DFT results

Formula & System & Functional & Remark & Hill bulk modulus [GPa] & Hill shear modulus [GPa] \\
\hline
tetragonal (P42/nmc) ZrO2 with Al on 12.5% of the cation sites and compensating vacancies on 3.12% of the O sites, with the dopants filling adjacent cation planes in turn, normal to the polar phase's a axis & Zr$_{28}$Al$_4$O$_{62}$ supercell, zero stress & r2SCAN+rVV10 & not checked against measurements & 145 & 54 \\
tetragonal (P42/nmc) ZrO2 with La on 6.25% of the cation sites and H on 3.12% of the anion sites & stress-free, one quasi-random Zr30La2O62H2 cell & r2SCAN+rVV10 & not checked against measurements & 185 & 66 \\
polar o-ZrO$_2$ co-doped with cation-site Sc (3.12%) and anion-site Cl (1.56%) & zero pressure, one Zr$_{31}$ScO$_{63}$Cl SQS & DFT (LDA) & not checked against measurements & 216 & 107 \\
Pca2₁ Hf$_{0.75}$Zr$_{0.25}$O$_2$ with 12.5% Al on cation sites, compensated by vacancies on 3.12% of O sites & zero pressure, one Hf$_{21}$Zr$_7$Al$_4$O$_{62}$ SQS & DFT-PBEsol & not checked against measurements; uncertain, as one strain is very soft & 166 & 80 \\
polar o-HfO$_2$ with 25% of the cations replaced by Zr & zero pressure, one Hf$_{24}$Zr$_8$O$_{64}$ SQS & r2SCAN+rVV10 & not checked against measurements & 226 & 119 \\
polar orthorhombic (Pca21) HfO2 with Gd on 12.5% of the cation sites and Ta on 12.5% of the cation sites & stress-free, one quasi-random Hf24Gd4Ta4O64 cell & r2SCAN+rVV10 & not checked against measurements & 208 & 109 \\
polar orthorhombic (Pca21) HfO2 with La on 6.25% of the cation sites and Mo on 3.12% of the cation sites & stress-free, one quasi-random Hf29La2MoO64 cell & DFT-HSE06 & not checked against measurements & 165 & 94 \\
Pca2₁ HfO$_2$ with 3.12% Ca on cation sites, compensated by vacancies on 1.56% of O sites & zero pressure, one Hf$_{31}$CaO$_{63}$ SQS & DFT-HSE06 & not checked against measurements & 214 & 111 \\
polar orthorhombic ZrO$_2$ (space group Pca2_1) with 3.12% of the cations replaced by Sc and 3.12% by Nb & zero pressure, one Zr$_{30}$ScNbO$_{64}$ SQS & DFT-PBEsol & not checked against measurements & 205 & 103 \\
polar orthorhombic (space group No. 29) ZrO$_2$ co-substituted with Al (3.12% of cation sites) and Gd (3.12% of cation sites) plus compensating O-site vacancies (1.56% of O sites) & zero pressure, one Zr$_{30}$AlGdO$_{63}$ SQS & r2SCAN+rVV10 & not checked against measurements & 199 & 97 \\
Pca2₁ Hf$_{0.5}$Zr$_{0.5}$O$_2$ with 3.12% Cd on cation sites, compensated by vacancies on 1.56% of O sites & zero pressure, one Zr$_{16}$Hf$_{15}$CdO$_{63}$ SQS & DFT-HSE06 & not checked against measurements & 210 & 106 \\
monoclinic HfO$_2$ of space group P21/c doped with Al (12.5% of cation sites) and Ge (6.25% of cation sites), compensated by vacancies on 3.12% of O sites & zero pressure, one Hf$_{26}$Al$_4$Ge$_2$O$_{62}$ SQS & r2SCAN+rVV10 & not checked against measurements & 200 & 87 \\
Ce-substituted polar orthorhombic HfO$_2$ (6.25% of cation sites) with plane-by-plane dopant filling of adjacent cation planes normal to the Pca2_1 c axis & Hf$_{30}$Ce$_2$O$_{64}$ supercell, zero stress & DFT-PBEsol & not checked against measurements & 217 & 108 \\
polar o-HfO$_2$ with 3.12% of the cations replaced by Ti & zero pressure, one Hf$_{31}$TiO$_{64}$ SQS & DFT-r2SCAN & not checked against measurements & 210 & 116 \\
polar o-Hf$_{0.5}$Zr$_{0.5}$O$_2$ with 18.8% of the cations replaced by Ce & zero pressure, one Hf$_{13}$Zr$_{13}$Ce$_6$O$_{64}$ SQS & DFT (LDA) & not checked against measurements & 231 & 98 \\
Pca2₁ Hf$_{0.5}$Zr$_{0.5}$O$_2$ with 6.25% Yb on cation sites, compensated by vacancies on 1.56% of O sites & zero pressure, one Hf$_{15}$Zr$_{15}$Yb$_2$O$_{63}$ SQS & DFT-PBEsol & not checked against measurements & 210 & 100 \\
Pca2₁ HfO$_2$ with 18.8% Sb on cation sites, compensated by vacancies on 4.69% of O sites & zero pressure, one Hf$_{26}$Sb$_6$O$_{61}$ SQS & DFT (LDA) & not checked against measurements & 181 & 89 \\
monoclinic (P21/c) HfO2 with Te on 12.5% of the cation sites & stress-free, one quasi-random Hf28Te4O64 cell & r2SCAN+rVV10 & not checked against measurements & 206 & 92 \\
polar orthorhombic (Pca21) Hf0.5Zr0.5O2 with La on 6.25% of the cation sites, Sc on 6.25% of the cation sites and compensating vacancies on 3.12% of the O sites & stress-free, one quasi-random Hf14Zr14La2Sc2O62 cell & DFT-HSE06 & not checked against measurements; the polar phase is strongly distorted & 193 & 86 \\
polar orthorhombic ZrO$_2$ (space group Pca2_1) with 6.25% of the cations replaced by Gd and 6.25% by Nb & zero pressure, one Zr$_{28}$Gd$_2$Nb$_2$O$_{64}$ SQS & DFT-r2SCAN & not checked against measurements & 193 & 101 \\
Pca2₁ HfO$_2$ with 12.5% Fe on cation sites, compensated by vacancies on 3.12% of O sites & zero pressure, one Hf$_{28}$Fe$_4$O$_{62}$ SQS & r2SCAN+rVV10 & not checked against measurements & 190 & 92 \\
Pca2₁ HfO$_2$ with 9.38% Ca on cation sites, compensated by vacancies on 4.69% of O sites & zero pressure, one Hf$_{29}$Ca$_3$O$_{61}$ SQS & DFT-PBEsol & not checked against measurements; the polar phase is strongly distorted; a more distorted form of the stress-free polar phase is lower & 193 & 80 \\
polar o-ZrO$_2$ co-doped with cation-site Y (12.5%) and anion-site F (6.25%) & zero pressure, one Zr$_{28}$Y$_4$O$_{60}$F$_4$ SQS & DFT (LDA) & not checked against measurements & 217 & 101 \\
Pca2₁ Hf$_{0.25}$Zr$_{0.75}$O$_2$ with 3.12% Sr on cation sites, compensated by vacancies on 1.56% of O sites & zero pressure, one Zr$_{24}$Hf$_7$SrO$_{63}$ SQS & DFT-PBEsol & not checked against measurements & 201 & 98 \\